Computed values

Formula; Symmetry; Theory; Modulus of elasticity in shear [GPa]; E-modulus [GPa]; experiment
CrRh3; P63/mmc; r²SCAN; 111; 288; -
FeB2O4; I-42d; r2SCAN+U; 96; 245; -
scandium indium sulfide ScIn2S4; P1; r2SCAN+rVV10; 21; 55; -
CuTaO3; C2/m; r2SCAN+U; 25; 67; -
lead aluminum tantalum oxide Pb2AlTaO6; Fm-3m; r²SCAN; 101; 257; -
SrLu3AlSiO9; P21/c; r²SCAN; 60; 154; -
potassium barium bismuth oxide KBaBi2O6; Fm-3m; r2SCAN+rVV10; 79; 198; -
HfTe2 (hafnium ditelluride); R-3m; r2SCAN+D4; 13; 33; -
MnF2 (manganese(II) fluoride); C2/m; r2SCAN+U; 34.9; 93.4; MnF2 (rutile, P42/mnm): shear modulus = 30.84 GPa (298 K, Hill average from single-crystal elastic constants, resonance)
TiGe7O16; P2; r²SCAN; 137; 350; -
vanadium chromium silicide VCr2Si6; I4/mmm; r²SCAN; 170; 399; -
La2O2(O2); Immm; r²SCAN; 28; 77; -
Hf4V3C3Cl7F; P3m1; r²SCAN; 22; 54; -
Ba3BiFeTi3O12; R3m; r2SCAN+U; 64; 163; -
Mn-Fe-Co compound MnFe3Co4; Im-3m; r²SCAN; 125; 311; -
Hf-Re-Os compound Hf5ReOs4; R-3m; PBEsol; 120; 309; -
yttrium niobium carbide YNb5C6; C2/m; PBEsol; 197; 479; -
CaCo2Si2; I4/mmm; r²SCAN; 90; 217; -
stannite-type Cu2FeGeS4; -; r2SCAN+U; 33; 88; -
SrMgPtO4; Pnma; r²SCAN; 62; 157; -
Sr4YRh5Al20Si10; P4/m; r²SCAN; 56; 142; -
NaRuO3; Pnma; r²SCAN; 98; 244; -
CuBe; P4/nmm; PBEsol; 68; 178; -
potassium sodium aluminum antimonide KNaAl2Sb8; Pmn21; r2SCAN+rVV10; 17; 42; -